| Compound | Symmetry | Case | Functional | Remark | Result |
|---|---|---|---|---|---|
| intermetallic Co4Ag3 | R-3m | keeping the Co4Cu3 lattice | PBEsol | - | mean distance to the nearest neighbour 2.353 Å; mean distance from the Ag site to its 12 nearest neighbours 2.539 Å |
| intermetallic Sc2IrNi2Pt | C2/c | shear strain of +3.38% between the [001] and [010] directions | r2SCAN | - | mean distance to the nearest neighbour 2.575 Å; shortest distance from Ni to its first shell of neighbours 2.353 Å; longest distance from Ni to its first shell of neighbours 3.063 Å |
| Na2LiSbSe4 | I-4 | keeping the Na2LiPSe4 lattice | HSE06 | - | mean distance to the nearest neighbour 2.611 Å; mean distance from the Sb site to its 4 nearest neighbours 2.463 Å |
| palladium lead arsenide (Pd5PbAs) | P4/mmm | -2.4% biaxial (001) strain at constant perpendicular cell length | r2SCAN | - | mean distance to the nearest neighbour 2.560 Å; shortest distance from As to its first shell of neighbours 2.468 Å; longest distance from As to its first shell of neighbours 2.468 Å |
| Sb2PTe3 | Cm | on the lattice of As2PTe3 | r2SCAN+D3(BJ) | - | mean distance to the nearest neighbour 2.765 Å; mean distance from the Sb site to its first shell of neighbours 2.908 Å |
| gadolinium iodide (GdI3) | - | atomically thin sheet | PBEsol | - | mean distance to the nearest neighbour 3.100 Å; height between the outermost atoms 4.715 Å; lattice constant a 4.160 Å; lattice constant b 9.746 Å; mean distance from the Gd site to its 8 nearest neighbours 3.176 Å |
| WCu2Al8 | C2/m | on the lattice of WMo2Al8 | r2SCAN | - | mean distance to the nearest neighbour 2.640 Å; mean distance from the Cu site to its 11 nearest neighbours 2.742 Å |
| hafnium vanadium aluminum carbide (HfV3Al2C2) | P3m1 | keeping the HfV3In2C2 lattice | r2SCAN | - | mean distance to the nearest neighbour 2.296 Å; mean distance from the Al site to its 12 nearest neighbours 3.011 Å |
| In5AlAs4Sb2 | Pmm2 | +1.8% shear strain between [010] and [100] | r2SCAN | - | mean distance to the nearest neighbour 2.631 Å; shortest distance from Al to its first shell of neighbours 2.536 Å; longest distance from Al to its first shell of neighbours 2.651 Å |
| Cr2TiNbN4 | P2/m | spins up-up-down | PBEsol | - | mean distance to the nearest neighbour 2.066 Å |
| copper tin antimonide (CuSn6Sb2) | P-62m | keeping the CuIn6Sb2 lattice | r2SCAN | - | mean distance to the nearest neighbour 2.904 Å; mean distance from the Sn site to its first shell of neighbours 3.258 Å |
| intermetallic La6FeCoSn2 | I4mm | -3% strain along [100], no Poisson relaxation | PBEsol | - | mean distance to the nearest neighbour 2.752 Å; shortest distance from Co to its first shell of neighbours 2.572 Å; longest distance from Co to its first shell of neighbours 2.606 Å |
| barium nickelate (BaNiO3) | P63mc | +2% biaxial (10-10) strain at constant perpendicular cell length | PBEsol | - | mean distance to the nearest neighbour 2.053 Å; shortest distance from Ba to its first shell of neighbours 2.762 Å; longest distance from Ba to its first shell of neighbours 3.628 Å |
| Ti2Co8Zn3InGa2 | I4/mmm | keeping the Ti2Rh8Zn3InGa2 lattice | r2SCAN | - | mean distance to the nearest neighbour 2.590 Å; mean distance from the Co site to its 14 nearest neighbours 2.808 Å |
| intermetallic MnFe2Co4Ni2 | P3m1 | keeping the MnFe2Co4Pd2 lattice | PBEsol | doubtful | mean distance to the nearest neighbour 2.511 Å; mean distance from the Ni site to its 12 nearest neighbours 2.548 Å |
| Ga8C4S2TeSe | Imm2 | keeping the Sc8C4S2TeSe lattice | PBEsol | - | mean distance to the nearest neighbour 2.102 Å; mean distance from the Ga site to its first shell of neighbours 2.364 Å |
| iron cobalt aluminum oxide (FeCoAl4O8) | F-43m | keeping the CdCoAl4O8 lattice | r2SCAN | - | mean distance to the nearest neighbour 1.951 Å; mean distance from the Fe site to its 4 nearest neighbours 2.006 Å |
| Co2Ga2S5 | P63/mmc | on the lattice of Fe2Ga2S5 | r2SCAN+rVV10 | - | mean distance to the nearest neighbour 2.269 Å; mean distance from the Co site to its 7 nearest neighbours 2.391 Å |
| La4PSbAs2 | Cmmm | -2.25% biaxial (001) strain at constant perpendicular cell length | r2SCAN | - | mean distance to the nearest neighbour 3.025 Å; shortest distance from Sb to its first shell of neighbours 3.143 Å; longest distance from Sb to its first shell of neighbours 3.172 Å |
| intermetallic ScMn2Al4 | I4/mmm | - | r2SCAN | doubtful: two programs disagree under PBEsol | mean distance to the nearest neighbour 2.606 Å |
| Ba5As2OTe | P4/mmm | keeping the Ba5Sb2OTe lattice | HSE06 | - | mean distance to the nearest neighbour 3.112 Å; mean distance from the As site to its 9 nearest neighbours 3.679 Å |
| indium aluminum oxide (In6Al2O) | Fm-3m | keeping the Y6Al2O lattice | PBEsol | - | mean distance to the nearest neighbour 2.586 Å; mean distance from the In site to its first shell of neighbours 2.370 Å |
| Nb2Ta4Mo3 | P-3m1 | on the lattice of Nb2W4Mo3 | r2SCAN | - | mean distance to the nearest neighbour 2.725 Å; mean distance from the Ta site to its 8 nearest neighbours 2.772 Å |
| Si3C4 | C2/m | shear strain of +3% between the [100] and [010] directions | HSE06 | - | mean distance to the nearest neighbour 1.698 Å; shortest distance from C to its first shell of neighbours 1.561 Å; longest distance from C to its first shell of neighbours 1.920 Å |
| Ag2CaSiS4 | Pmn21 | +3% biaxial (001) strain at constant perpendicular cell length | r2SCAN | - | mean distance to the nearest neighbour 2.336 Å; shortest distance from S to its first shell of neighbours 2.144 Å; longest distance from S to its first shell of neighbours 2.165 Å |
| Y6Si2PTe3 | C2/m | +3% biaxial strain in the (001) plane, other dimensions held | r2SCAN | - | mean distance to the nearest neighbour 2.976 Å; shortest distance from Si to its first shell of neighbours 2.889 Å; longest distance from Si to its first shell of neighbours 2.954 Å |
| intermetallic FeIr3Ni2 | Cmmm | keeping the FeCo3Ni2 lattice | r2SCAN | - | mean distance to the nearest neighbour 2.450 Å; mean distance from the Ir site to its 12 nearest neighbours 2.488 Å |
| intermetallic Cr2Rh3 | I4/mmm | shear strain of +4.5% between the [110] and [001] directions | r2SCAN | - | mean distance to the nearest neighbour 2.509 Å; shortest distance from Rh to its first shell of neighbours 2.497 Å; longest distance from Rh to its first shell of neighbours 2.920 Å |
| wurtzite mercury telluride | P63mc | keeping the CdTe lattice | PBEsol | - | mean distance to the nearest neighbour 2.810 Å; mean distance from the Hg site to its 4 nearest neighbours 2.812 Å |
| H5NCl2 | Imm2 | shear strain of +1.8% between the [010] and [001] directions | HSE06+D3 | - | mean distance to the nearest neighbour 1.218 Å; shortest distance from N to its first shell of neighbours 1.027 Å; longest distance from N to its first shell of neighbours 1.032 Å |
| La6O6SeS2 | P-31m | keeping the Yb6O6SeS2 lattice | r2SCAN | - | mean distance to the nearest neighbour 2.342 Å; mean distance from the La site to its 4 nearest neighbours 2.255 Å |
| C2H6Se6 | P21/c | -1.5% strain along [010], no Poisson relaxation | HSE06+D3 | - | mean distance to the nearest neighbour 1.517 Å; shortest distance from C to its first shell of neighbours 1.461 Å; longest distance from C to its first shell of neighbours 1.461 Å |